Crystal  Space group  Theory  Computed E_gap [eV]  measured
cesium tellurium iodide  P-3m1, no. 164  hybrid DFT (HSE06)  1.90  Cs2TeI6 (Fm-3m): optical gap = 1.59 eV (approximate, UV-visible diffuse reflectance)
(HClO)(BrClO)  P21, no. 4  r2SCAN+D4  1.81  -
RbTl2InF6  R-3, no. 148  hybrid DFT (HSE06)  5.58  -
Sr14Al8Ge3  R-3  hybrid DFT (HSE06)  0.28  -
CoV2O4  Fd-3m  DFT (r2SCAN)  0.00  -
LiAlSi3O8  P-4  hybrid DFT (HSE06)  7.41  -
BaLu2ZnO5  Imm2, no. 44  r2SCANh  4.08  -
HfNiAu  I4mm, no. 107  DFT (r2SCAN)  0.00  -